Calculated properties

According to MACE-MPA-0 (machine-learned potential), RuO<sub>2</sub> (ruthenia) (P4<sub>2</sub>/mnm, #136) (-3% (001) biaxial strain) has an energy difference ΔE with respect to the unstrained lattice of 15.85 meV per atom and an avg. in-plane stress (+ = tension) of -8.471 GPa.
At the PET-OMat-S (machine-learned potential) level, CrAl (Fd-3m) (+3% biaxial strain in the (110) plane) shows an energy difference ΔE with respect to the unstrained lattice of 17.88 meV per atom and an avg. in-plane stress (+ = tension) of 7.067 GPa.
At the PET-OMat-S (machine-learned potential) level, V<sub>2</sub>MgO<sub>5</sub> (Cmcm, #63) (applied [001]–[100] shear of +1.12%) shows an energy difference ΔE with respect to the unstrained lattice of 0.450 meV per atom and a shear stress σ<sub>s</sub> of 0.932 GPa.
According to LDA, delafossite CuInO2 (R-3m) (-1.5% uniaxial strain along [1-100], other dimensions held) has an energy difference ΔE with respect to the unstrained lattice of 1.775 meV per atom and a σ (uniaxial, tension positive) of -2.872 GPa.